formula; space group; functional; remark; result
orthorhombic zirconium vanadium oxide ZrV2O6; Aea2, No. 41; r2SCAN+U; the magnetic order is undecided; magnetic moment 0.22 Bohr magnetons per atom
orthorhombic potassium copper fluoride KCu2F6; Ima2, No. 46; a test of r2SCAN+rVV10's magnetic order (no splitting calculated); not an altermagnet; average altermagnetic splitting ⟨ΔE⟩ from HSE06 0.000 eV
tetragonal F1 Fr1 Mo1 O3; P4_1, No. 76; hybrid DFT (HSE06); -; computed band gap 3.71 eV
Al3CO2; Imm2; r2SCAN+rVV10; -; magnetic moment 0.00 Bohr magnetons per atom